Calculated properties

1. interstitial H in amorphous In-Ga-Zn oxide (In:Ga:Zn = 5:1:3), 168-atom sample no. 2, Fermi level at the conduction band minimum, against ½H2: r2SCAN (remark: a learned potential made the glass; the activation energy is too high, to judge by measurements) ΔE_f(min) + ΔE_m(long-range) for charge state +1 -0.23 eV
2. interstitial H in a-InGaZnO4 at a reduced density of 5.53 g/cm³, 168-atom supercell, sample 8, E_F at the CBM, referenced to ½H2: HSE06 (relaxed in HSE06) (remark: a learned potential made the glass; the activation energy is too high, to judge by measurements) ΔE_f(min) + ΔE_m(long-range) for charge state +1 0.43 eV
3. interstitial H in amorphous In-Sn oxide (In:Sn = 9:1), 153-atom sample no. 4, Fermi level at the conduction band minimum, against ½H2: r2SCAN (remark: a learned potential made the glass; the activation energy is too high, to judge by measurements on In-Ga-Zn oxides) ΔE_f(min) + ΔE_m(long-range) for charge state +1 -0.36 eV
4. H interstitial in amorphous In-Ga-Zn-O (In:Ga:Zn = 10:1:1), 177-atom supercell, sample 2, E_F at the CBM, referenced to ½H2: r2SCAN (remark: a learned potential made the glass; the activation energy is too high, to judge by measurements) ΔE_f(min) + ΔE_m(long-range) for charge state +1 -0.49 eV
5. H interstitial in amorphous In-Sn-Zn-O (In:Sn:Zn = 1:1:1), 150-atom supercell, sample 3, E_F at the CBM, referenced to ½H2: HISS (remark: a learned potential made the glass; the activation energy is too high, to judge by measurements on In-Ga-Zn oxides) ΔE_f(min) + ΔE_m(long-range) for charge state +1 0.23 eV
6. hydrogen interstitial in a-In2O3, 180-atom supercell, sample 6, E_F at the CBM, referenced to ½H2: r2SCAN (remark: a learned potential made the glass; the activation energy is too high, to judge by measurements) ΔE_f(min) + ΔE_m(long-range) for charge state +1 -0.46 eV
7. H interstitial in an amorphous Ga-Zn mixed oxide (Ga:Zn = 1:5 by moles of metal), 150-atom supercell, sample 7, E_F at the CBM, referenced to ½H2: HSE06 (relaxed in HSE06) (remark: a learned potential made the glass; the activation energy is too high, to judge by measurements) ΔE_f(min) + ΔE_m(long-range) for charge state +1 0.39 eV